Simulation summary

hybrid DFT (HSE06) gives the neutral Cu interstitial in Ga$_{4}$InAsSb$_{4}$ in Cm, no. 8 (calculated in a cell of 30 atoms) a theoretical HOMO-LUMO energy gap ΔE$_{HL}$ of 0.000 eV.
DFT (PBEsol) gives the NiPdLa$_{4}$(101) surface in P4/mcc, no. 124 (film 4.7 angstroms in thickness) a mean nearest-neighbor separation of 2.754 Å, a film thickness (nucleus to nucleus) of 3.362 Å and a shortest interatomic distance of 2.601 Å.
DFT (PBEsol) predicts that substitutional Lu on the Yb site in Cr$_{2}$YbSi$_{2}$ in I4/mmm, no. 139 (1-in-5 replacement) (remark: doubtful) has a near-Fermi-level density of states (DOS, window half-width ≈ 0.4 eV) of 2.016 states/eV per atom, a spin polarization ratio near the Fermi energy of 10.38 % and a net spin magnetization integrated over the cell of 2.567 Bohr magnetons.
hybrid DFT (HSE06) gives CaCu2In in Pmma (remark: doubtful: it includes the strain energy of another functional's geometry) a heat of formation of -0.2 eV atom⁻¹.